At the GGA-PBEsol level, L12 TiCo3 (No. 221) shows a heat of formation of -0.29 eV atom⁻¹.

According to rev-vdW-DF2, Se2Te (C2) (remark: doubtful: the gap is so narrow that the bands may be inverted) has an effective mass of electrons of 0.06 m0.

According to HSE, Nb6CrOsRu4 (No. 71) has a heat of formation of -0.26 eV atom⁻¹.

According to OFR2, InAl2C (No. 194) has an average volume per atom of 14.7 Å3/atom.

According to mBJ, CaSnTeO6 (No. 149) (+3% [1-100] uniaxial strain, lateral dimensions fixed) has a calculated E_gap of 4.57 eV.

According to PET-OMat-S (machine-learned potential), ScTi4In5 (No. 123) has a heat of formation of -0.21 eV atom⁻¹.

At the rVV10 level, Fe2OTeCl2 (No. 59) (pressure: 1 GPa) shows a net magnetic moment μ of 1.09 μB/atom.

According to vdW-DF2, Ga7P2As3Sb2 (Cm) (remark: doubtful: it includes the strain energy of another functional's geometry) has a heat of formation of -0.21 eV atom⁻¹.

According to r²SCAN, YAlN2 (No. 12) has a harmonic average of the effective mass of holes over crystal directions of 0.420 m0.

According to HSE06+D3, GaSH (No. 38) has a calculated E_gap of 2.98 eV.

At the r²SCAN level, ordered In0.8Al0.2P0.2Sb0.8 (No. 44) shows a heat of formation of -0.25 eV atom⁻¹.

At the HSE level, ordered Rb0.5K0.5CuC2 (No. 115) (pressure: 4 GPa) shows a calculated E_gap of 2.66 eV.

According to r²SCAN, ZrWN2 (No. 174) (-2% biaxial strain parallel to (0001)) has a mean density of states in a window of roughly ±0.4 eV centred on EF of 0.160 states/eV per atom, a strain energy per atom of 19.02 meV per atom and an avg. in-plane stress (+ = tension) of -12.80 GPa.

At the PET-OMAD-S (machine-learned potential) level, Ba3Al2In4 (No. 12) (remark: without LO-TO splitting) shows a top zone-centre optical mode of 235 cm^-1.

At the PET-OMat-S (machine-learned potential) level, Fe2CuAlC (No. 123) shows a heat of formation of -0.01 eV atom⁻¹.

According to MEAM (force field), Fe4CoNi15 (No. 123) (ε_[110] = -2%, uniaxial) has an average volume per atom of 11.1 Å3/atom.

At the WC level, Zn3MnO4 (No. 47) shows a net magnetic moment μ of 0.00 μB/atom.

According to PET-OMat-S (machine-learned potential), Sc2ZrIn (No. 123) has a bulk modulus B of 67 GPa.

At the GGA-PBEsol level, ZnAlInS2Te2 (No. 5) shows a harmonic average of the effective mass of holes over crystal directions of 0.291 m0.

At the GGA-PBEsol level, Rb3FeO4 (No. 139) (remark: doubtful) shows a harmonic average of the effective mass of holes over crystal directions of 2.249 m0.

According to CAM-B3LYP, Rb2TlAs (No. 38) (in the unit cell of Cs2TlAs) has a calculated E_gap of 2.61 eV.

According to PBE0, LiReO4 (lithium rhenate(VII)) (No. 110) has a lowest optical phonon frequency at Γ (imaginary shown as negative) of 40.34 cm^-1.

At the r²SCAN level, eta-AuSn4 (No. 68) (ε_[100] = +3.6%, uniaxial) (remark: doubtful) shows a strain energy per atom of 5.466 meV per atom.

At the MACE-MPA-0 (machine-learned potential) level, TiPd2 (No. 139) (ε_[100] = +3%, uniaxial) shows a strain energy per atom of -0.330 meV per atom and a σ_uniaxial (tensile > 0) of -0.185 GPa.